Simulation summary

* Si(110)–SiO$_{2}$ interface, Si atom (bonded to 3 O at 1.63 to 1.64 Å and 1 Si at 2.55 Å; 1.4 Å from the defect's centre; 4.5 Å into the amorphous SiO2 from the interface) at an O vacancy (charge 0; 5.5 Å into the amorphous SiO2 from the interface) in a stack: PBEsol ΔSCF on HSE06 geometries (remark: atoms' shifts narrowly missed their lab check; one small model of the interface; the frozen core made Si's shifts 12% too large in test molecules) core-level Si 2p binding-energy shift (relative to the same atom without the defect) -0.53 eV, initial-state part of the Si 2p shift (relative to the same atom without the defect) 0.02 eV, final-state (screening) part of the Si 2p shift (relative to the same atom without the defect) -0.55 eV